Simulation summary

Compound	Symmetry	Functional	Remark	Result
Sn₃CuBa	Cmmm	r²SCAN	-	computed band gap 0.00 eV
chalcopyrite BeSiAs₂	-	rev-vdW-DF2	-	E_form -0.23 eV atom⁻¹
CuFe₄Ti₅	P4/mmm	r²SCAN	the magnetic order is undecided	net spin moment 0.04 μB/atom
CdI2-type nickel dioxide	-	r2SCAN+U	-	computed direct gap E_g^dir 1.85 eV